DFT results

the gas-phase reaction H2O + cyclo[OSiH2OSiH2OSiH2] → HOSiH2OSiH2OSiH2OH (second reactant: a molecular model of a siloxane ring of three Si; surface modeled: silica) was studied in ωB97X-D3(BJ), where its bond length r(H–O) (reactant 1, reacting bond) equals 0.96 Å, its Mayer bond order in reactant 1 of the H–O bond involved in the reaction equals 1.00, its length of the silicon–oxygen bond that reacts in the second reactant equals 1.64 Å, its Mayer bond order of the second reactant's reacting silicon–oxygen bond equals 1.11 and its Si Hirshfeld charge (reaction site, second reactant) equals 0.51 e. Within ωB97X-D3(BJ), the reactant complex of the gas-phase reaction Ru(chd)(CO)2 + Si(OH)(NH2)3 → RuH(OSi(NH2)3)(chd)(CO)2 (singlet; second reactant: a molecular model of a silanol on nitride; surface modeled: silicon nitride; chd: 1,3-cyclohexadiene) is found to have a length of the H–O bond that is cleaved in the reaction of 0.97 Å, a Mayer bond order for the hydrogen–oxygen bond that undergoes cleavage in the reaction of 0.89, a d(Ru–H) for the bond formed by the reaction of 2.88 Å, a MBO(Ru–H) for the bond formed during the reaction of 0.00, a d(Ru–O) for the bond formed by the reaction of 3.51 Å and a MBO(Ru–O) for the bond formed during the reaction of 0.00. the transition state of the gas-phase reaction CH3CH2OH + Si(NH2)4 → NH3 + Si(NH2)3(OCH2CH3) (singlet path; second reactant: a molecular model of an amino group; surface modeled: silicon nitride) was studied in ωB97X-D3(BJ), where its d(H–O) of the breaking bond equals 1.28 Å, its H-O Mayer bond order (breaking bond) equals 0.38, its d(Si–N) of the breaking bond equals 1.87 Å, its Si-N Mayer bond order (breaking bond) equals 0.83, its r(H–N) for the bond being formed equals 1.21 Å and its Mayer's bond order for the nascent hydrogen-nitrogen bond equals 0.56.